hexagonal lanthanum scandium germanide (La3Sc2Ge3) in P6_3/mcm, neutral antisite Ge on the Sc sublattice (Ge_Sc), 32 atoms/cell; HSE06; density of states N(E) averaged over approximately EF ± 0.4 eV 0.628 states/eV per atom
tetragonal Ti-In compound Ti5In11 in P4mm, Sn at the In position (Sn_In) (site 1 of 7), 1-in-22 replacement; r2SCAN; substitution energy 0.27 eV
monoclinic Sn2GeSi(010) slab in P2_1/m, 8.6 Å layer with hydrogen surface passivation; LDA; calculated Eg 0.91 eV
hexagonal barium nickel oxide (BaNiO3) in P6_3mc; HSE12; calculated Eg 3.58 eV
monoclinic lanthanum yttrium indium telluride (LaY2In3Te6) in C2/m, Cl at the Te position (Cl_Te) (site 2 of 2), 1-in-18 replacement; HSE06; substitution energy -0.06 eV
monoclinic LaAgGeTe3 in P2_1/m, neutral antisite Te on the Ge sublattice (Te_Ge), vs. pure elements, 24 atoms/cell; PET-OMat-S (machine-learned potential); defect formation enthalpy ΔHf 1.30 eV
triclinic CaGe2O5 in P-1, Mg at the Ca position (Mg_Ca), 1-in-4 replacement; PBEsol; calculated largest eigenvalue gap in the neighborhood of the Fermi level 2.629 eV; calculated HOMO-LUMO energy gap ΔEHL 2.629 eV
Lu2VBiO8 in I-4; PBEsol (remark: doubtful: the cell and its end members may not have kept one structure); LuVO4–LuBiO4 mixing energy (I41/a endmembers as reference) 30.18 meV atom⁻¹
cubic titanium thallium tin carbide (Ti6TlSnC2) in Fm-3m; HSEsol; calculated Eg 0.00 eV
tetragonal La-Hf-Ir compound LaHf2Ir2 in I4/mmm, neutral native La interstitial (La_i), vs. pure elements, 25 atoms/cell; HSE06 (remark: doubtful: it includes the strain energy of another functional's geometry); defect formation enthalpy ΔHf 3.00 eV
tetragonal Y-Mn-Au compound YMnAu4(110) slab in P4/mmm, slab thickness = 5.0 Å; PBEsol; WF 4.08 eV
tetragonal Mg-La-Ga-Al compound MgLaGa2Al(100) slab in I-4m2, slab thickness = 10.8 Å; HSE06 (remark: doubtful); density of states N(E) averaged over approximately EF ± 0.2 eV 0.270 states/eV per atom
MgHf2Ir3 in P4/mmm, (110) surface, 4.4 Å film; MGGAC; density of states N(E) averaged over approximately EF ± 0.2 eV 0.577 states/eV per atom
monoclinic Mg4Ag2Au4InHg in P2/m; PBEsol; density of states N(E) averaged over approximately EF ± 0.4 eV 0.252 states/eV per atom; maximum zone-centre phonon frequency ω_max of the modelled cell 260.6 cm-1; Mg4Ag6InHg–Mg4Au6InHg mixing energy (P2/m endmembers as reference) -32.07 meV atom⁻¹
tetragonal neodymium iridium germanide (NdIr2Ge2) in P4/nmm; LDA+U; density of states N(E) averaged over approximately EF ± 0.2 eV 0.542 states/eV per atom; near-EF spin polarization -1.80 %; maximum spin magnetic moment on a single atom 3.030 μ_B
monoclinic Ag-Al compound Ag6Al in C2/m, Pt at the Ag position (Pt_Ag) (next to 11 Ag and 1 Al), 1-in-24 replacement; HSE12s; density of states N(E) averaged over approximately EF ± 0.4 eV 0.244 states/eV per atom